Calculated properties

| formula | case | method | remark | Si–H interatomic distance, q = 0 [Å] | harmonic Si-H stretch wavenumber, charge state 0 [cm⁻¹] | Si-H stretch wavenumber with anharmonic correction, charge 0 [cm⁻¹] | harmonic Si–deuterium stretch wavenumber, q = 0 [cm⁻¹] | Si-D stretch frequency including anharmonicity, defect charge 0 [cm⁻¹] |
|---|---|---|---|---|---|---|---|---|
| nitrogen-incorporated SiO2 on Si(001) | Si dangling bond (backed by three Si, a model of the Pb1 centre) with added H near the interface, 0.6 Å into the Si from interface 2 | r2SCAN | one site in one model; this method missed its lab check | 1.487 | 2194 | 2126 | 1579 | 1543 |